Calculated properties

- gaseous AsH(OSiMe3), name: hydrido(trimethylsiloxo)arsenic: ωB97M-V//ωB97X-D3(BJ) (remark: not checked against measurements) adiabatic electron affinity 1.15 eV